At the r2SCAN+SOC level, a lead dopant on an aluminum site (Pb_Al) (site 2 of 5) in La2AuAl7 [P4mm] (1 out of 28) (remark: doubtful: it includes the strain energy of another functional's geometry) shows a substitution energy of 0.9 eV.

According to PBEsol, a tungsten dopant on a niobium site (W_Nb) (site 4 of 4) in ZrTaNb4N6 [P3m1] (1 out of 16) has a substitution energy of 2.2 eV.

According to r2SCAN, a silver dopant on an iridium site (Ag_Ir) in Ti3Ir2Si3 [Cmcm] (1 out of 12) has a substitution energy of 2.4 eV.

According to r2SCAN, a tantalum dopant on a niobium site (Ta_Nb) in Zr3NbCu2 [P4/mmm] (1 out of 4) has a substitution energy of 0.0 eV.